Computed values

According to r2SCAN meta-GGA, Sc2Mg3Pd4 (P-3m1) (remark: elastically unstable) has a mass density of 6.27 g/cm³.
At the r2SCAN meta-GGA level, Ca2Ag3GaGe4 (P-4m2) shows a mass density of 6.22 g/cm³.
According to r2SCAN meta-GGA, MoPuB4 (No. 55) has a mass density of 9.91 g/cm³.
According to r2SCAN meta-GGA, Fe12Zr2P7 (No. 174) has a mass density of 7.21 g/cm³.
At the r2SCAN meta-GGA level, Sr2Cu6Sb5 (I4/mmm) shows a mass density of 6.85 g/cm³.
At the r2SCAN meta-GGA level, Ir9Y2Sr (No. 166) shows a mass density of 15.5 g/cm³.
According to r2SCAN meta-GGA, CoNa5O2S (No. 123) has a mass density of 2.39 g/cm³.
According to r2SCAN+rVV10, Sb3AsSe6 (No. 11) (remark: elastically unstable) has a mass density of 5.44 g/cm³.
At the r2SCAN meta-GGA level, Zn2AgF6 (No. 136) shows a mass density of 5.22 g/cm³.
At the r2SCAN meta-GGA level, LaCaSr14 (No. 123) shows a mass density of 2.66 g/cm³.
At the r2SCAN meta-GGA level, HoNaRb2F6 (No. 87) shows a mass density of 4.61 g/cm³.
At the r2SCAN meta-GGA level, Sn2PtNiLa (No. 11) shows a mass density of 9.70 g/cm³.
At the r2SCAN meta-GGA level, InAuPd (No. 107) shows a mass density of 13.1 g/cm³.
At the r2SCAN meta-GGA level, Pd2Ni (No. 71) shows a mass density of 11 g/cm³.
According to r2SCAN meta-GGA, CeAuGe (P63mc) has a mass density of 9.77 g/cm³.
At the r2SCAN+rVV10 level, MgAg2AsSe4 (No. 82) (remark: elastically unstable) shows a mass density of 5.00 g/cm³.